1. CH2* → CH* + H* on the Si-terminated tetragonal MoSi2(112) surface: harmonic transition-state theory on RPBE//rev-vdW-DF2 (remark: the surface itself rearranges) log10 of the reverse rate constant in s⁻¹ at 300 °C, per site at unit coverages 3.9